r2SCAN run on rhombohedral CaHfO3 (space group R-3) finished: lowest optical phonon at the zone centre (negative if imaginary) = 124.1 cm⁻¹, mean electronic relative permittivity = 3.693, long-wavelength refractive index (mean over directions) = 1.922, birefringence (extraordinary less ordinary index) = -0.106
PBEsol run on Cd3ZnS3Te (space group Pm), +0.5% biaxial strain in the (010) plane finished: lowest optical phonon at the zone centre (negative if imaginary) = 41.58 cm⁻¹
r2SCAN run on tetragonal ZnIn2Se4 (space group P-42m) finished: lowest optical phonon at the zone centre (negative if imaginary) = 55.67 cm⁻¹, mean lattice thermal conductivity at 300 K = 6.359 W/(m K), lattice thermal conductivity across the c axis at 300 K = 6.465 W/(m K), lattice thermal conductivity along the c axis at 300 K = 6.147 W/(m K), mean lattice thermal conductivity at 300 K with a single isotope of each element = 6.506 W/(m K)
r2SCAN run on hexagonal CoNi5 (space group P-62m), same cell size and shape as CoPd5 (remark: doubtful: the result may have an error that comes from the set-up or the analysis) finished: lowest optical phonon at the zone centre (negative if imaginary) = -493.5 cm⁻¹
PET-OMAD-S (machine-learned potential) run on monoclinic Zn2Ge2P3Bi (space group C2) finished: lowest optical phonon at the zone centre (negative if imaginary) = 60.69 cm⁻¹
r2SCAN run on Cs2PtCl2Br2 (space group Pmm2), -3% biaxial strain in the (001) plane, other dimensions held finished: lowest optical phonon at the zone centre (negative if imaginary) = 53.94 cm⁻¹, mean electronic relative permittivity = 2.774, long-wavelength refractive index (mean over directions) = 1.666
PBEsol run on monoclinic ordered In0.5Ga0.5As0.25Sb0.75 (space group Cm), under an applied pressure of 3 GPa finished: lowest optical phonon at the zone centre (negative if imaginary) = 30.36 cm⁻¹
r2SCAN run on hexagonal ScIn2GaO6 (space group P-6m2) finished: lowest optical phonon at the zone centre (negative if imaginary) = 80.40 cm⁻¹, mean lattice thermal conductivity at 300 K = 13.20 W/(m K), lattice thermal conductivity across the c axis at 300 K = 14.14 W/(m K), lattice thermal conductivity along the c axis at 300 K = 11.32 W/(m K), mean lattice thermal conductivity at 300 K with a single isotope of each element = 13.23 W/(m K)